Y₂Ni₂Ga in Immm, No. 71 (r2SCAN-relaxed structure, a < b < c) was studied in LAK + Boltzmann transport with a constant mean free path (remark: the same calculation in r2SCAN missed its lab check; a component's sign depends on the scattering that is assumed; so anisotropic that a polycrystal's value can lie far from the mean), where its ordinary RH (B ∥ a, B → 0, 295 K) equals -0.540 ×10⁻¹⁰ m³/C, its low-field Hall coefficient R0 for H ∥ b at T = 295 K equals 3.24 ×10⁻¹⁰ m³/C, its low-field ordinary Hall coeff. (295 K, B ∥ c, n-type negative) equals 4.96 ×10⁻¹⁰ m³/C and its ordinary ⟨RH⟩ (295 K, B → 0, orientation average) equals 2.55 ×10⁻¹⁰ m³/C.
Within PBEsol + Boltzmann transport with a constant relaxation time, La₄Sb₃ in I4̄3d, No. 220 (r2SCAN lattice parameters and atomic positions) (remark: the same calculation in r2SCAN missed its lab check on Hall coefficients for a constant mean free path; without dispersion, so weakly bound layers or chains may lie too far apart; the mean Hall coefficient's sign depends on the scattering that is assumed) is found to have a low-field Hall coefficient R0 at T = 295 K of 0.302 ×10⁻¹⁰ m³/C.
HfGa in Pbcm (r2SCAN structure, axes c < b < a) was studied in HSE06 + Boltzmann transport with a constant mean free path (remark: the same calculation in r2SCAN missed its lab check; so anisotropic that a polycrystal's value can lie far from the mean), where its ordinary RH (B ∥ a, B → 0, 295 K) equals -4.62 ×10⁻¹⁰ m³/C, its low-field Hall coefficient R0 for H ∥ b at T = 295 K equals 4.73 ×10⁻¹⁰ m³/C, its low-field ordinary Hall coeff. (295 K, B ∥ c, n-type negative) equals -11.0 ×10⁻¹⁰ m³/C and its ordinary ⟨RH⟩ (295 K, B → 0, orientation average) equals -3.62 ×10⁻¹⁰ m³/C.
Within r²SCAN + SOC + Boltzmann transport with a constant mean free path, TaRhTe₄ in Pmn2₁, No. 31 (r2SCAN-relaxed structure, a < b < c) (remark: the same calculation in r2SCAN missed its lab check; without dispersion, so weakly bound layers or chains may lie too far apart; its Fermi surface is small, so slight doping could change this greatly; so anisotropic that a polycrystal's value can lie far from the mean) is found to have an ordinary RH (B ∥ a, B → 0, 295 K) of 476 ×10⁻¹⁰ m³/C, a low-field Hall coefficient R0 for H ∥ b at T = 295 K of 197 ×10⁻¹⁰ m³/C, a low-field ordinary Hall coeff. (295 K, B ∥ c, n-type negative) of -18.2 ×10⁻¹⁰ m³/C and an ordinary ⟨RH⟩ (295 K, B → 0, orientation average) of 218 ×10⁻¹⁰ m³/C.
hcp osmium (r2SCAN lattice parameters and atomic positions) was studied in r²SCAN + Boltzmann transport with a constant relaxation time (remark: this method missed its lab check on Hall coefficients for a constant mean free path; the mean Hall coefficient's sign depends on the scattering that is assumed), where its ordinary RH (B ∥ a, B → 0, 295 K) equals 0.345 ×10⁻¹⁰ m³/C, its low-field ordinary Hall coeff. (295 K, B ∥ c, n-type negative) equals -0.096 ×10⁻¹⁰ m³/C and its ordinary ⟨RH⟩ (295 K, B → 0, orientation average) equals 0.198 ×10⁻¹⁰ m³/C.
YTe₂ in P4/nmm, No. 129 (r2SCAN lattice parameters and atomic positions) was studied in PBEsol + Boltzmann transport with a constant mean free path (remark: the same calculation in r2SCAN missed its lab check; without dispersion, so weakly bound layers or chains may lie too far apart; may not be converged; so anisotropic that a polycrystal's value can lie far from the mean; numerically unsure, as it hardly conducts in one direction), where its ordinary RH (B ∥ a, B → 0, 295 K) equals -21.7 ×10⁻¹⁰ m³/C, its low-field ordinary Hall coeff. (295 K, B ∥ c, n-type negative) equals -0.699 ×10⁻¹⁰ m³/C and its ordinary ⟨RH⟩ (295 K, B → 0, orientation average) equals -14.7 ×10⁻¹⁰ m³/C.
Within r²SCAN + SOC + Boltzmann transport with a constant relaxation time, Li₂AuGa in F4̄3m, No. 216 (r2SCAN lattice parameters and atomic positions) (remark: the same calculation in r2SCAN missed its lab check on Hall coefficients for a constant mean free path) is found to have a low-field Hall coefficient R0 at T = 295 K of 1.03 ×10⁻¹⁰ m³/C.
Within HSE06 + Boltzmann transport with a constant relaxation time, Pd₅CdSe in P4/mmm, No. 123 (r2SCAN lattice parameters and atomic positions) (remark: the same calculation in r2SCAN missed its lab check on Hall coefficients for a constant mean free path; a component's sign depends on the scattering that is assumed) is found to have an ordinary RH (B ∥ a, B → 0, 295 K) of 5.83 ×10⁻¹⁰ m³/C, a low-field ordinary Hall coeff. (295 K, B ∥ c, n-type negative) of -0.188 ×10⁻¹⁰ m³/C and an ordinary ⟨RH⟩ (295 K, B → 0, orientation average) of 3.83 ×10⁻¹⁰ m³/C.
Within r²SCAN + SOC + Boltzmann transport with a constant mean free path, Ir₂Al₉ in P2₁/c, No. 14 (r2SCAN-relaxed structure, a < b < c) (remark: the same calculation in r2SCAN missed its lab check; a component's sign depends on the scattering that is assumed) is found to have an ordinary ⟨RH⟩ (295 K, B → 0, orientation average) of 2.12 ×10⁻¹⁰ m³/C.
Within HSE06 + Boltzmann transport with a constant relaxation time, rhombohedral Cu₉S₅ (r2SCAN lattice parameters and atomic positions) (remark: the same calculation in r2SCAN missed its lab check on Hall coefficients for a constant mean free path; so anisotropic that a polycrystal's value can lie far from the mean) is found to have an ordinary RH (B ∥ a, B → 0, 295 K) of 9.23 ×10⁻¹⁰ m³/C, a low-field ordinary Hall coeff. (295 K, B ∥ c, n-type negative) of 9.94 ×10⁻¹⁰ m³/C and an ordinary ⟨RH⟩ (295 K, B → 0, orientation average) of 9.47 ×10⁻¹⁰ m³/C.
CrB-type YGe in Cmcm, No. 63 (DFT-r2SCAN optimised structure, c0 < a0 < b0) was studied in LAK + Boltzmann transport with a constant relaxation time (remark: the same calculation in r2SCAN missed its lab check on Hall coefficients for a constant mean free path; a component's sign depends on the scattering that is assumed; so anisotropic that a polycrystal's value can lie far from the mean), where its ordinary RH (B ∥ a, B → 0, 295 K) equals 0.101 ×10⁻¹⁰ m³/C, its low-field Hall coefficient R0 for H ∥ b at T = 295 K equals 6.36 ×10⁻¹⁰ m³/C, its low-field ordinary Hall coeff. (295 K, B ∥ c, n-type negative) equals 8.96 ×10⁻¹⁰ m³/C and its ordinary ⟨RH⟩ (295 K, B → 0, orientation average) equals 5.14 ×10⁻¹⁰ m³/C.
Within HSE06 + Boltzmann transport with a constant relaxation time, Nb₅Se₄ in I4/m, No. 87 (r2SCAN lattice parameters and atomic positions) (remark: the same calculation in r2SCAN missed its lab check on Hall coefficients for a constant mean free path) is found to have an ordinary RH (B ∥ a, B → 0, 295 K) of -0.549 ×10⁻¹⁰ m³/C, a low-field ordinary Hall coeff. (295 K, B ∥ c, n-type negative) of -5.61 ×10⁻¹⁰ m³/C and an ordinary ⟨RH⟩ (295 K, B → 0, orientation average) of -2.23 ×10⁻¹⁰ m³/C.
Ca5Pb3 in P63/mcm (r2SCAN structure) was studied in HSE06 + Boltzmann transport with a constant relaxation time (remark: the same calculation in r2SCAN missed its lab check on Hall coefficients for a constant mean free path; so anisotropic that a polycrystal's value can lie far from the mean), where its ordinary RH (B ∥ a, B → 0, 295 K) equals -2.47 ×10⁻¹⁰ m³/C, its low-field ordinary Hall coeff. (295 K, B ∥ c, n-type negative) equals -24.6 ×10⁻¹⁰ m³/C and its ordinary ⟨RH⟩ (295 K, B → 0, orientation average) equals -9.84 ×10⁻¹⁰ m³/C.
Within HSE06 + Boltzmann transport with a constant relaxation time, MgAu2Ga in P63/mmc (r2SCAN structure) (remark: the same calculation in r2SCAN missed its lab check on Hall coefficients for a constant mean free path; so anisotropic that a polycrystal's value can lie far from the mean) is found to have an ordinary RH (B ∥ a, B → 0, 295 K) of 2.89 ×10⁻¹⁰ m³/C, a low-field ordinary Hall coeff. (295 K, B ∥ c, n-type negative) of 0.132 ×10⁻¹⁰ m³/C and an ordinary ⟨RH⟩ (295 K, B → 0, orientation average) of 1.97 ×10⁻¹⁰ m³/C.
SrHg₂ in P6/mmm, No. 191 (r2SCAN lattice parameters and atomic positions) was studied in LAK + Boltzmann transport with a constant mean free path (remark: the same calculation in r2SCAN missed its lab check; the lattice has imaginary phonons at 295 K in one or more functionals; a component's sign depends on the scattering that is assumed), where its ordinary RH (B ∥ a, B → 0, 295 K) equals -0.369 ×10⁻¹⁰ m³/C, its low-field ordinary Hall coeff. (295 K, B ∥ c, n-type negative) equals 7.47 ×10⁻¹⁰ m³/C and its ordinary ⟨RH⟩ (295 K, B → 0, orientation average) equals 2.24 ×10⁻¹⁰ m³/C.
CaHg₃ in P6₃/mmc, No. 194 (r2SCAN lattice parameters and atomic positions) was studied in LAK + Boltzmann transport with a constant mean free path (remark: the same calculation in r2SCAN missed its lab check; a component's sign depends on the scattering that is assumed), where its ordinary RH (B ∥ a, B → 0, 295 K) equals -2.75 ×10⁻¹⁰ m³/C, its low-field ordinary Hall coeff. (295 K, B ∥ c, n-type negative) equals 0.547 ×10⁻¹⁰ m³/C and its ordinary ⟨RH⟩ (295 K, B → 0, orientation average) equals -1.65 ×10⁻¹⁰ m³/C.
TlCu2Te2 in I4/mmm (r2SCAN structure) was studied in HSE06 + Boltzmann transport with a constant mean free path (remark: the same calculation in r2SCAN missed its lab check; the mean Hall coefficient's sign depends on the scattering that is assumed; so anisotropic that a polycrystal's value can lie far from the mean), where its ordinary RH (B ∥ a, B → 0, 295 K) equals -0.711 ×10⁻¹⁰ m³/C, its low-field ordinary Hall coeff. (295 K, B ∥ c, n-type negative) equals 5.24 ×10⁻¹⁰ m³/C and its ordinary ⟨RH⟩ (295 K, B → 0, orientation average) equals 1.27 ×10⁻¹⁰ m³/C.
Nb3Se4 in P63/m (r2SCAN structure) was studied in r²SCAN + SOC + Boltzmann transport with a constant relaxation time (remark: the same calculation in r2SCAN missed its lab check on Hall coefficients for a constant mean free path; the mean Hall coefficient's sign depends on the scattering that is assumed; so anisotropic that a polycrystal's value can lie far from the mean), where its ordinary RH (B ∥ a, B → 0, 295 K) equals -12.2 ×10⁻¹⁰ m³/C, its low-field ordinary Hall coeff. (295 K, B ∥ c, n-type negative) equals 43.4 ×10⁻¹⁰ m³/C and its ordinary ⟨RH⟩ (295 K, B → 0, orientation average) equals 6.30 ×10⁻¹⁰ m³/C.
Within r²SCAN + SOC + Boltzmann transport with a constant relaxation time, L12 Pt3Ga in Pm-3m (r2SCAN structure) (remark: the same calculation in r2SCAN missed its lab check on Hall coefficients for a constant mean free path; the lattice has imaginary phonons at 295 K in one or more functionals) is found to have a low-field Hall coefficient R0 at T = 295 K of 0.439 ×10⁻¹⁰ m³/C.
Within PBEsol + Boltzmann transport with a constant mean free path, Y₃Ni₇B₂ in P6₃/mmc, No. 194 (r2SCAN lattice parameters and atomic positions) (remark: the same calculation in r2SCAN missed its lab check) is found to have an ordinary RH (B ∥ a, B → 0, 295 K) of -5.91 ×10⁻¹⁰ m³/C, a low-field ordinary Hall coeff. (295 K, B ∥ c, n-type negative) of -4.90 ×10⁻¹⁰ m³/C and an ordinary ⟨RH⟩ (295 K, B → 0, orientation average) of -5.58 ×10⁻¹⁰ m³/C.
YNiAl₄ in Cmcm, No. 63 (after r2SCAN structural relaxation, unit cell with a < c < b) was studied in r²SCAN + SOC + Boltzmann transport with a constant relaxation time (remark: the same calculation in r2SCAN missed its lab check on Hall coefficients for a constant mean free path; so anisotropic that a polycrystal's value can lie far from the mean), where its ordinary RH (B ∥ a, B → 0, 295 K) equals 2.99 ×10⁻¹⁰ m³/C, its low-field Hall coefficient R0 for H ∥ b at T = 295 K equals 0.457 ×10⁻¹⁰ m³/C, its low-field ordinary Hall coeff. (295 K, B ∥ c, n-type negative) equals 1.08 ×10⁻¹⁰ m³/C and its ordinary ⟨RH⟩ (295 K, B → 0, orientation average) equals 1.51 ×10⁻¹⁰ m³/C.
Li2Pt in P6/mmm (r2SCAN structure) was studied in LAK + Boltzmann transport with a constant relaxation time (remark: the same calculation in r2SCAN missed its lab check on Hall coefficients for a constant mean free path; the lattice has imaginary phonons at 295 K in one or more functionals; a component's sign depends on the scattering that is assumed; so anisotropic that a polycrystal's value can lie far from the mean), where its ordinary RH (B ∥ a, B → 0, 295 K) equals -1.40 ×10⁻¹⁰ m³/C, its low-field ordinary Hall coeff. (295 K, B ∥ c, n-type negative) equals 0.896 ×10⁻¹⁰ m³/C and its ordinary ⟨RH⟩ (295 K, B → 0, orientation average) equals -0.631 ×10⁻¹⁰ m³/C.
RhGa₃ in Cmcm, No. 63 (after r2SCAN structural relaxation, unit cell with a < c < b) was studied in LAK + Boltzmann transport with a constant relaxation time (remark: the same calculation in r2SCAN missed its lab check on Hall coefficients for a constant mean free path), where its ordinary RH (B ∥ a, B → 0, 295 K) equals 4.59 ×10⁻¹⁰ m³/C, its low-field Hall coefficient R0 for H ∥ b at T = 295 K equals 2.85 ×10⁻¹⁰ m³/C, its low-field ordinary Hall coeff. (295 K, B ∥ c, n-type negative) equals 1.60 ×10⁻¹⁰ m³/C and its ordinary ⟨RH⟩ (295 K, B → 0, orientation average) equals 3.01 ×10⁻¹⁰ m³/C.
LaRh₃ in P6₃/mmc, No. 194 (r2SCAN lattice parameters and atomic positions) was studied in r²SCAN + Boltzmann transport with a constant relaxation time (remark: this method missed its lab check on Hall coefficients for a constant mean free path), where its ordinary RH (B ∥ a, B → 0, 295 K) equals -2.27 ×10⁻¹⁰ m³/C, its low-field ordinary Hall coeff. (295 K, B ∥ c, n-type negative) equals 1.40 ×10⁻¹⁰ m³/C and its ordinary ⟨RH⟩ (295 K, B → 0, orientation average) equals -1.05 ×10⁻¹⁰ m³/C.